{"formula": "HgCd2BeTe4", "sg": "P-4m2", "xc": "r²SCAN+rVV10", "volume [Å³/atom]": 31.3}